Computed values

- GaVO₄ [Cmcm], missing vanadium atom, at the allowed chemical potentials that minimize its formation energy: r2SCAN with HSE06 band edges (remark: further charges may be stable) formation energy E_f of the defect with charge -3 for a Fermi level at the top of the valence band 16.17 eV